Simulation summary

CuAu-I ordered InGaAs2, C_As–H_i complex, In and Ga in alternate (001) planes (the real alloy is mostly random), charge 0, atom: C with 1 H at 1.11 Å, 1 Ga at 2.00 Å and 2 In at 2.22 to 2.23 Å, part of the defect by r2SCAN meta-GGA → ground-state Bader charge of C -0.90 e
clean Si(100)-p(2×2) surface with asymmetric dimers, O atom (bonded to S, and to Si of the surface) of intact adsorbed SOCl2, adsorption density 0.85 nm⁻² by r2SCAN ΔSCF on r2SCAN+rVV10 geometries (remark: not checked against measurements; at best metastable, as a reacted form is lower; a bond of the surface opens) → initial-state O 1s chemical shift referenced to S-bonded O in the free SOCl2 molecule 0.56 eV
[TiOCl(H2O)4]⁺(aq), geometry: distorted octahedral, multiplicity: 1 by ωB97M-V/SMD//B3LYP-D4 with no outer waters → HOMO energy -10.607 eV, E_LUMO (possibly a diffuse state) -0.027 eV, continuum solvation energy -418.5 kJ mol⁻¹, μ (center-of-mass origin) 16.85 D
InGaZnO4 quenched into the amorphous state at 270 K ps⁻¹, O atom (bonded to 1 In and 2 Zn; to 1 In and 3 Zn without the defect; 3.53 Å from the defect) at interstitial H (charge +1; as a hydroxyl; nearest metals Zn at 2.6 Å, Ga at 2.7 Å, In at 2.7 Å, Zn at 2.7 Å and Zn at 2.8 Å) by r2SCAN meta-GGA (remark: not checked against measurements; a learned potential made the glass; without the cell's charged background, about 0.2 eV higher per unit of positive charge; with the core hole its sign may differ) → initial-state oxygen 1s core-electron binding energy minus its mean value in the film without defects -0.22 eV, change in the atom's initial-state O 1s binding energy on introducing the defect -0.26 eV
gas-phase electron-impact dissociative ionization e + BH(NH3) → B(NH3)⁺ + H + 2e by B2GP-PLYP-D3(BJ)//ωB97X-D3(BJ) (remark: not checked against measurements; a ground state's spin is unsure) → thermochemical onset at 0 K 9.46 eV
Ba-substituted perovskite SrTiO3 (1 Ba on Sr sites per 4 formula units), (001) film clamped to the lattice of SrMoO3, space group Pm, pseudocubic axes a ≤ b by DFT-LDA (remark: not checked against measurements; for one orientation of the dopants; omits the quantum motion that keeps real SrTiO3 non-polar; includes local shifts around the defects) → mean polar off-centring of titanium along the a axis 0.083 angstrom, average polar displacement of Ti along b 0.082 angstrom, c component of the average Ti polar displacement 0.000 angstrom
elementary step C2H2* → 2CH* on the Ir(111) surface by harmonic transition-state theory on r2SCAN+rVV10//rev-vdW-DF2 (remark: the same calculation in rev-vdW-DF2 missed its lab check on barriers) → 200 °C forward rate constant, log10(k/s⁻¹) 6.9, 300 °C forward rate constant, log10(k/s⁻¹) 7.9, 400 °C forward rate constant, log10(k/s⁻¹) 8.7, log10 of the backward rate constant in site⁻¹ s⁻¹ at 300 °C and unit coverages 1.3, common logarithm of the reaction probability per molecule striking the surface from the gas at 300 °C 0.0
cubic yttrium(III) oxide, point defect S_O, chemical potentials referenced to the elemental phases by HSE06 hybrid DFT (remark: not checked against measurements) → formation energy for EF in the middle of the band gap 3.74 eV, most stable charge state with the Fermi level at midgap 0.00 e, formation energy at the VBM for charge state +4 -1.80 eV, formation energy at the VBM for charge state +2 0.28 eV, formation energy at the VBM for charge state 0 3.74 eV
beta-trisilicon tetranitride, C_Si–H_i complex, total magnetic moment 1 μB for q = -2 and 0 μB for q = -3, metastable configuration at q = -2 by HSE06 hybrid DFT (remark: one charge is never the lowest (negative U)) → generalised configuration coordinate offset ΔQ between the -2 and -3 charge states 4.11 amu^½ Å, largest single-atom relaxation between charge states -2 and -3 0.46 angstrom
SiO2(101) (α-cristobalite, 4.9 single silanols/nm²), band of the C-O stretch of CO bonded to Mo (the higher in wavenumber of 2 such; one mode per cell) at the reacting site after the step Mo(CO)6 → Mo(CO)5* + CO, slab model with a cell area of 1.6 nm² by r2SCAN+rVV10 (remark: not checked against measurements; the product may have lower forms) → IIR per cell (E ⊥ surface) 54 km/mol
TiN(111), with a full layer of O in the places of the next N, and H on one O in three, surface O atom (bonded to 3 Ti; accepting an H bond from O; 0.1 Å below the adsorbate-free surface's top heavy atom) beside reacted AlMe2(OiPr) (turned into C5H14AlO (with H from the slab, on O)), coverage 1.08 per nm² by r2SCAN on r2SCAN+rVV10 geometries (remark: an idealized termination; other products may be lower) → Bader charge on O in the ground state -1.28 e, Bader charge on core-ionised O, counting the hole's positive charge -0.82 e
dissociative electron capture by gaseous MoCl3I to give MoCl3 + I⁻ by ωB97M-V//ωB97X-D3(BJ) (remark: not checked against measurements) → thermochemical onset at 0 K -1.01 eV
gas-phase formation of MoO2(SiHCl2)Cl and HCl from MoO2Cl2 and SiH2Cl2 by silylation by transition-state theory with Eckart tunneling on ωB97M-V//ωB97X-D3(BJ) (remark: not checked against measurements) → log10 of the fraction of collisions leading to reaction at 100 °C (high-pressure limit) -29.0, log10 of the fraction of collisions leading to reaction at 200 °C (high-pressure limit) -24.0, log10 of the fraction of collisions leading to reaction at 300 °C (high-pressure limit) -20.7, log10 of the fraction of collisions leading to reaction at 400 °C (high-pressure limit) -18.3
wurtzite gallium(III) nitride, point defect Co_Ga, N↑ − N↓ equivalent to 4 μB at q = 0 and 3 μB at q = -1 by HSE06 + one-dimensional multiphonon theory (remark: other routes probably dominate; depends on where the coupling is taken; such values missed their lab check badly, and real capture can be far faster) → direct NMP electron capture cross section, 300 K, charge state 0 1.7e-22 cm², direct NMP electron capture cross section, 150 K, charge state 0 1.2e-22 cm², direct NMP electron capture cross section, 450 K, charge state 0 4.2e-22 cm², electron trapping coefficient at 300 K via direct multiphonon emission, trap charge state 0 prior to capture 4.4e-15 cm³/s, activation energy of the electron capture cross-section near 300 K, charge state 0 0.04 eV
interstitial B at the metastable form of the coincidence interface of Al-terminated θ-CuAl2(001) with Ta-terminated WC-type TaN(0001), area per solute 1.08 nm², supercell with 3:15 surface cells, rotation angle 15°, in-plane strains in TaN of 0.1% and -3.7% by r2SCAN meta-GGA (remark: not checked against measurements; an idealized interface, with no sites tried inside the TaN; the clean interface may be only metastable) → lowest segregation energy relative to an interstitial site in bulk CuAl2 (negative = favored) -1.38 eV
reaction Rh(C2H4)2(acac)(g) + 2 (CH3)3CNH2(g) → Rh(s) + 2 CH2CNH(g) + 2 CH2CO(g) + 9/2 C2H6(g), acac: acetylacetonate by RPBE//rev-vdW-DF2 (remark: this method missed its lab check, putting depositions too far uphill) → ΔEel for the reaction 2.54 eV, Gibbs free energy of reaction at 200 °C and 1 bar partial pressure of each gas -2.36 eV, Gibbs free energy of reaction at 300 °C and 1 bar partial pressure of each gas -3.26 eV, Gibbs free energy of reaction at 400 °C and 1 bar partial pressure of each gas -4.15 eV
gas-phase dissociation Hacac⁻ → CH3C(OH)CHCO + CH3⁻, parent molecule: acetylacetone (enol) by ωB97M-V//ωB97X-D3(BJ) (remark: not checked against measurements; more diffuse functions might bind the anion more; the ion is at best metastable; a dipole-bound anion wouldn't show in this basis) → ΔE_diss(0 K) 3.56 eV
CHOH(ads) → HCO(ads) + H(ads) on Al-terminated θ-phase CuAl2(001) by harmonic transition-state theory on optB88-vdW//rev-vdW-DF2 (remark: the same calculation in rev-vdW-DF2 missed its lab check on barriers) → 200 °C forward rate constant, log10(k/s⁻¹) 6.3, 300 °C forward rate constant, log10(k/s⁻¹) 7.5, 400 °C forward rate constant, log10(k/s⁻¹) 8.3, log10 of the backward rate constant in site⁻¹ s⁻¹ at 300 °C and unit coverages 1.2
the reaction Mo(cyclo[CCHCHCHCHCH])(C6H6)* → Mo(C6H6)* + cyclo[CCHCHCHCHCH]* on Mo(321) by harmonic transition-state theory on RPBE//rev-vdW-DF2 (remark: the barrier may be too low, as DFT didn't follow the whole path; the barrier may be far too high, as the path may not begin at the reactant's lowest pose) → 200 °C forward rate constant, log10(k/s⁻¹) 6.8, 300 °C forward rate constant, log10(k/s⁻¹) 7.9, 400 °C forward rate constant, log10(k/s⁻¹) 8.7, log10 of the backward rate constant in site⁻¹ s⁻¹ at 300 °C and unit coverages 8.3
gas-phase oxidative addition Ru(cymene) + NH3 → RuH(cymene)(NH2), cymene: p-cymene by ωB97M-V//ωB97X-D3(BJ) (ωB97X-V for some structures) (remark: this method missed its lab check on transition metals' reaction enthalpies) → ΔH of reaction at 298 K -163.7 kJ mol⁻¹, ΔrG(100 °C, 1 bar) -99.4 kJ mol⁻¹, ΔrG(200 °C, 1 bar) -82.0 kJ mol⁻¹, ΔrG(300 °C, 1 bar) -64.7 kJ mol⁻¹, ΔrG(400 °C, 1 bar) -47.6 kJ mol⁻¹
a shorted capacitor of polar (Pca21) HfO2 (001) between B-ended ZrB2(0001) electrodes, 8 cation planes thick, AlB2-type ZrB2 strained to fit the film, abrupt single-domain model, polarization counted from cubic fluorite by LDA on r2SCAN+rVV10 geometries (remark: not checked against measurements) → Ez in the film (+z along the out-of-plane polarization) 3.8 MV/cm
Cl⁻ + SiCl2(NSi2H6)⁺ ion-pair channel of gas-phase SiCl3(NSi2H6) under electron impact by ωB97M-V//ωB97X-D3(BJ) (remark: not checked against measurements) → thermochemical onset at 0 K 8.05 eV
hexagonal AlN (aluminium nitride) in #186, recoiling N atom, B4 (wurtzite) structure, knock-on atom with 4 bonds to Al, 192-atom box at 0 K, impulse about 3° from directly away from one first neighbour and 68° from directly towards a first neighbour, at 106° to the c axis, N atom at forward distance 4.1 Å and lateral offset 1.4 Å, one simulation with 22.6 eV initial kinetic energy by RPBE on r2SCAN geometries (remark: not checked against measurements) → trajectory maximum of E_pot − E_pot(perfect crystal) 16.72 eV
scission of surface-bound CNH into surface-bound NH and a carbon adatom on the Si termination of TaSi2(10-12) by RPBE//rev-vdW-DF2 (remark: not checked against measurements; the surface itself rearranges) → reaction energy at infinite separation of the adsorbed species -0.39 eV
WBr adsorbed on the W(110) surface by rev-vdW-DF2 (remark: some starts fell apart, so it may be short-lived) → Bader net charge Q_ads -0.20 e, adsorption-induced work function change at a coverage of one adsorbate per 1.14 nm² 0.40 eV, highest harmonic vibrational frequency of the adsorbate 264 cm^-1
Σ9 (110) twist grain boundary in fcc Cu by PBEsol + Landauer transport (remark: the same calculation in r2SCAN missed its lab check) → area-normalized resistance 0.238 fΩ m², mean probability of electron backscattering at the interface 21.9 %, ballistic Landauer conductance per unit area 0.9173 ×10¹⁵ S/m²
Ta(NH2)2⁻ + O dissociation channel of electron attachment to an isolated TaO(NH2)2 molecule by CCSD(T)//ωB97X-D3(BJ) (remark: not checked against measurements) → thermochemical onset at 0 K 7.93 eV
(Gd, Sc)-codoped HfO2 in the antipolar Pbca structure (3.12% and 3.12% cation substitution, respectively, with compensating vacancies at 1.56% of O sites), cell and ions relaxed to zero stress, single Hf30GdScO63 SQS cell by DFT-LDA (remark: not checked against measurements) → energy referenced to the polar Pca21 structure -12.0 meV per formula unit
aqueous reaction Si(OCH3)3(CH=CH2) + H2O → Si(OH)(OCH3)2(CH=CH2) + CH3OH, solutes in molecular (undissociated) form, 1 M in pure water, implicit solvation only by LC-ωPBE-D3(BJ)/SMD//B3LYP-D4 (remark: checked against only a few measurements) → Gibbs free energy change for the reaction at 25 °C -8.6 kJ mol⁻¹
ScAl7N8 in Cm, sodium substituting for scandium, an ordered alloy by DD-RSH-CAM → ZPL of the conduction-band-to-defect transition (initial charge state -1) 3.27 eV, relaxation energy for electron capture in charge state -1 0.80 eV, average phonon energy for electron capture in charge state -1 77 meV, lower bound on the Huang–Rhys factor S for electron capture in charge state -1 10.3, classical electron capture barrier for charge state -1 1.92 eV, emission peak energy for radiative electron capture in charge state -1 2.47 eV
baddeleyite-type hafnium dioxide, point defect Au_i, N↑ − N↓ equivalent to 1 μB at q = 0 and 0 μB at q = -1 by HISS (remark: one charge is never the lowest (negative U)) → generalised configuration coordinate offset ΔQ between the 0 and -1 charge states 9.57 amu^½ Å, largest single-atom relaxation between charge states 0 and -1 1.03 angstrom
surface reaction CCO_ads → C2_ads + O_ads on single-crystal Ru(0001) by r2SCAN+rVV10//rev-vdW-DF2 (remark: the same calculation in rev-vdW-DF2 missed its lab check) → activation energy from the adsorbed reactant 1.96 eV